First-principles data

fcc Pt(100)/cubic PbS(100) interface / r2SCAN+rVV10 / closest atomic contact across the interface: 2.29 angstrom / dipole-induced potential shift at the interface: 1.83 eV
cubic SrPd₂(100)/tetragonal AgIn₅Se₈(001) interface / r2SCAN+rVV10 / closest atomic contact across the interface: 2.48 angstrom / dipole-induced potential shift at the interface: -2.43 eV
orthorhombic V₃B₄(001)/rhombohedral RbLuS₂(101̄4) interface / r2SCAN+rVV10 / closest atomic contact across the interface: 2.37 angstrom / dipole-induced potential shift at the interface: 1.55 eV
P-6m2 MoP(10-11) on Fm-3m CrN(100) / r2SCAN+rVV10 / closest atomic contact across the interface: 2.09 angstrom / dipole-induced potential shift at the interface: 0.775 eV
hexagonal Zn(0001)/trigonal Ge₂Sb₂Te₅(0001) interface / r2SCAN+rVV10 / closest atomic contact across the interface: 2.89 angstrom / dipole-induced potential shift at the interface: -0.0766 eV
R32 Ni3S2(10-11) on R-3m MgAl2Se4(0001) / r2SCAN+rVV10 / closest atomic contact across the interface: 3.03 angstrom / dipole-induced potential shift at the interface: 0.254 eV
rock-salt PaAs(100)/tetragonal BaMoO₄(001) interface / r2SCAN+rVV10 / closest atomic contact across the interface: 2.17 angstrom / dipole-induced potential shift at the interface: 0.209 eV
cubic Bi₄Si₃O₁₂(110)/SiO₂(100) [I4̄2d] interface / r2SCAN+rVV10 / closest atomic contact across the interface: 1.61 angstrom
P21/c Pd7Se2(100) on P-3m1 La2O2S(0001) / r2SCAN+rVV10 / closest atomic contact across the interface: 2.14 angstrom / dipole-induced potential shift at the interface: 1.26 eV
orthorhombic Cr₃C₂(001)/tetragonal InGaSb₂(100) [zincblende (110)] interface, coincidence cell 2 / r2SCAN+rVV10 / closest atomic contact across the interface: 2.40 angstrom / dipole-induced potential shift at the interface: 0.439 eV
tetragonal Sn(101)/monoclinic Ag₂SiS₃(101̄) interface / r2SCAN+rVV10 / closest atomic contact across the interface: 2.74 angstrom / dipole-induced potential shift at the interface: -0.128 eV
orthorhombic BaAu₂P₄(001)/Ruddlesden-Popper Ca₃Ti₂O₇(100) interface, coincidence cell 2 / r2SCAN+rVV10 / closest atomic contact across the interface: 1.60 angstrom
P4/nmm PrOCl(001) on Pmna PdP2O6(010) / r2SCAN+rVV10 / closest atomic contact across the interface: 2.57 angstrom
Pm-3m TiRu(100) on P63mc CdS(11-20) / r2SCAN+rVV10 / closest atomic contact across the interface: 2.39 angstrom / dipole-induced potential shift at the interface: -0.883 eV
F-43m ScNiSb(100) on Ima2 Ba2In2O5(100) / r2SCAN+rVV10 / closest atomic contact across the interface: 1.85 angstrom
bcc Nb(100)/orthorhombic InGaN₂(010) [wurtzite (10-10)] interface / r2SCAN+rVV10 / closest atomic contact across the interface: 2.10 angstrom / dipole-induced potential shift at the interface: -0.940 eV
P63/mmc Hf2S(10-12) on I-42d MgSiAs2(110) / r2SCAN+rVV10 / closest atomic contact across the interface: 2.60 angstrom / dipole-induced potential shift at the interface: -0.359 eV
cubic SrF₂(111)/SiO₂(110) [I4̄2d] interface, coincidence cell 2 / r2SCAN+rVV10 / closest atomic contact across the interface: 1.61 angstrom
hexagonal Re(0001)/rhombohedral Ba₃As₂O₈(0001) interface, coincidence cell 2 / r2SCAN+rVV10 / closest atomic contact across the interface: 2.21 angstrom / dipole-induced potential shift at the interface: 3.53 eV
cubic CoGa(111)/M'-GdTaO₄(010) interface / r2SCAN+rVV10 / closest atomic contact across the interface: 1.89 angstrom / dipole-induced potential shift at the interface: 0.513 eV
P-31m Ta2N(0001) on Pnnm RuAs2(010) / r2SCAN+rVV10 / closest atomic contact across the interface: 2.55 angstrom / dipole-induced potential shift at the interface: 0.0807 eV
P63/mmc Zr(10-10) on P-3m1 SrZn2As2(10-11) / r2SCAN+rVV10 / closest atomic contact across the interface: 2.79 angstrom / dipole-induced potential shift at the interface: 0.890 eV
cubic Cu₃Au(110)/rhombohedral B₆P(101̄1) interface / r2SCAN+rVV10 / closest atomic contact across the interface: 2.08 angstrom / dipole-induced potential shift at the interface: -1.08 eV
fcc Au(110)/2H-AgAlO₂(101̄0) interface / r2SCAN+rVV10 / closest atomic contact across the interface: 2.33 angstrom / dipole-induced potential shift at the interface: 0.535 eV